DFT results

- Zr3Ga2 in P4/mbm: PBEsol energy of formation -0.59 eV per atom
- Mg₂MnN₃ in P1̄: PBEsol (remark: doubtful) energy of formation -0.61 eV per atom
- Co₂MnNi₆ in C2/m: r²SCAN+rVV10 (remark: doubtful: it includes the strain energy of another functional's geometry) energy of formation -0.05 eV per atom
- SrMg₆Al₂ in P4/mmm: rSCAN energy of formation -0.10 eV per atom
- GaAl3N3Sb in Cm: HSE06 energy of formation -0.59 eV per atom
- Mn₂Zr₂CSn₂ in I4/mmm: r2SCAN (remark: doubtful) energy of formation -0.49 eV per atom
- LaLuAsBi in R3m: AM05 (remark: doubtful: it includes the strain energy of another functional's geometry) energy of formation -1.14 eV per atom
- Ge₃Si₆C in R3m: PBEsol energy of formation 0.22 eV per atom